Calculated properties

r2SCAN+rVV10 run on CaS(100)/AlInAs2(001) [zincblende (100)] interface, coincidence cell 2 finished: W_sep = 0.827 J m-2, shortest nearest-neighbor distance across the interface = 2.80 Å, dipole potential step across the interface = -1.31 eV